orthorhombic ScCuIn2 in Cmcm
functional: DFT (PBEsol)
magnetic moment: 0.00 Bohr magnetons per atom

orthorhombic Nb4As3 in Cmcm
functional: r²SCAN+rVV10
magnetic moment: 0.00 Bohr magnetons per atom

tetragonal CaDy3Mn4Si4 in P4mm
functional: r2SCAN meta-GGA
remark: 4f moments left out
magnetic moment: 0.00 Bohr magnetons per atom

tetragonal Zn3BeS4 in I-42m
functional: r²SCANh
magnetic moment: 0.00 Bohr magnetons per atom

CdIn2Po4 in I-4
functional: r²SCAN+rVV10
magnetic moment: 0.00 Bohr magnetons per atom

monoclinic AgBiO2 in P21/m
functional: r²SCAN+rVV10
magnetic moment: 0.00 Bohr magnetons per atom

orthorhombic AuIn5Se4S4 in Cmm2
functional: r²SCAN+rVV10
magnetic moment: 0.00 Bohr magnetons per atom

AgCd2AlSe4 in Pmn21
functional: r2SCAN meta-GGA
magnetic moment: 0.00 Bohr magnetons per atom

monoclinic Li4PbMnO6 in C2
functional: r²SCAN+U
magnetic moment: 0.00 Bohr magnetons per atom

tetragonal Sc4Bi3Se in P4/mmm
functional: r²SCAN+rVV10
magnetic moment: 0.00 Bohr magnetons per atom

orthorhombic LiMgIn in Cmcm
functional: r2SCAN meta-GGA
magnetic moment: 0.00 Bohr magnetons per atom

rhombohedral ordered HgTe0.8Se0.2 in R3m
functional: HSE06+D3
magnetic moment: 0.00 Bohr magnetons per atom

tetragonal lead titanate
functional: r²SCANh
magnetic moment: 0.00 Bohr magnetons per atom

orthorhombic BaTiOF4 in Pbcm
functional: r2SCAN meta-GGA
magnetic moment: 0.00 Bohr magnetons per atom

orthorhombic ScHf in Pmma
functional: r2SCAN meta-GGA
magnetic moment: 0.00 Bohr magnetons per atom

orthorhombic CrFeAs2 in Pnnm
functional: r2SCAN meta-GGA
remark: the magnetic order is undecided
magnetic moment: 1.40 Bohr magnetons per atom

monoclinic Er2GeO5 in P21/c
functional: r2SCAN meta-GGA
remark: 4f moments left out
magnetic moment: 0.00 Bohr magnetons per atom

monoclinic Dy3NiSn3 in C2/m
functional: r2SCAN meta-GGA
remark: 4f moments left out
magnetic moment: 0.00 Bohr magnetons per atom

trigonal Li2BaMg(PO4)2 in P-3
functional: r2SCAN meta-GGA
magnetic moment: 0.00 Bohr magnetons per atom

tetragonal HfMn2Ga5 in I4/mmm
functional: r2SCAN meta-GGA
remark: the magnetic order is undecided
magnetic moment: 0.76 Bohr magnetons per atom

tetragonal HfIr2 in I41/amd
functional: r2SCAN meta-GGA
magnetic moment: 0.00 Bohr magnetons per atom

monoclinic MgAuInSe3 in Cm
functional: r²SCAN+rVV10
magnetic moment: 0.00 Bohr magnetons per atom

NaCu3Se2 in C2/m
functional: HSE06 hybrid DFT
magnetic moment: 0.00 Bohr magnetons per atom

orthorhombic TbFe6Ge6 in Cmcm
functional: r2SCAN meta-GGA
remark: 4f moments left out
magnetic moment: 0.00 Bohr magnetons per atom